Crystal	Symmetry	System	Functional	Remark	Result
KCoMn2O6	P-31m, #162	-	r²SCAN+U	-	volume 13.4 Å³/atom
BaZrTe3	P6_3/mmc, #194	-	r²SCAN+rVV10	-	formation energy -1.40 eV/atom
Co3Ge3Si4	Im-3m, #229	-	r²SCAN	-	volume 13.2 Å³/atom
LiCaCuGeS4	Pc, #7	-	r²SCAN	-	largest coupling of a longitudinal thickness vibration 9.9 %; largest longitudinal piezoelectric strain coefficient 24.9 pC/N; largest longitudinal piezoelectric stress coefficient 0.84 C/m²; largest transverse coefficient e31,f of a clamped film 1.11 C/m²; largest longitudinal piezoelectric voltage coefficient 203.2 mV m/N; largest harvesting figure e31,f²/ε 12.0 GPa
LaAg8Sn4	I4/mcm	-	r²SCAN	-	bulk modulus 81 GPa
BaTeO3	R3c, #161	-	r²SCAN	-	electronic permittivity 4.03; lowest optical vibration at Γ 58 cm⁻¹; highest vibration at Γ, with the longitudinal shift 734 cm⁻¹; mean frequency of the polar vibrations 116 cm⁻¹
AlGePN4	I212121	temperature: 300	Boltzmann equation in PET-MAD, on a structure that the potential relaxed and DFT didn't	-	mean lattice thermal conductivity at 300 K by the Boltzmann equation in a learned potential 64.29 W/(m K); lattice thermal conductivity in its best direction at 300 K by the Boltzmann equation in a learned potential 67.33 W/(m K); lattice thermal conductivity in its worst direction at 300 K by the Boltzmann equation in a learned potential 60.75 W/(m K); ratio of the best direction's lattice thermal conductivity to the worst's at 300 K by the Boltzmann equation in a learned potential 1.11; mean lattice thermal conductivity with one isotope of each element at 300 K by the Boltzmann equation in a learned potential 69.74 W/(m K); mean width of the phonons, as a share of their frequency, at 300 K by the Boltzmann equation in a learned potential 0.32 %
CaMg5Ta2O2N6	Imm2, #44	-	r²SCAN	-	largest coupling of a longitudinal thickness vibration 35.6 %; largest longitudinal piezoelectric strain coefficient 104.0 pC/N; largest longitudinal piezoelectric stress coefficient 14.99 C/m²; largest transverse coefficient e31,f of a clamped film 10.51 C/m²; largest longitudinal piezoelectric voltage coefficient 137.8 mV m/N; largest harvesting figure e31,f²/ε 120.4 GPa
suredaite (PbSnS3)	-	(001) slab	r²SCAN+rVV10	-	ionization energy 5.71 eV
Ni4Be3Si2	R-3m, #166	-	GGA-PBEsol	-	net magnetic moment 0.00 μB/atom
Tb2GeSiH2	Amm2, #38	-	GGA-PBEsol	4f moments left out	net magnetic moment 0.00 μB/atom
SrLaAlSiO6	F-43m, #216	temperature: 600	Boltzmann equation in r²SCAN	-	mean lattice thermal conductivity in r2SCAN at 600 K 6.6 W/(m K); lattice thermal conductivity in its worst direction at 600 K by the Boltzmann equation in r2SCAN 6.61 W/(m K); ratio of the best direction's lattice thermal conductivity to the worst's at 600 K by the Boltzmann equation in r2SCAN 1.00; mean width of the phonons, as a share of their frequency, at 600 K by the Boltzmann equation in r2SCAN 3.90 %; share of the lattice thermal conductivity that is tunnelling between modes at 600 K by the Boltzmann equation in r2SCAN 15.00 %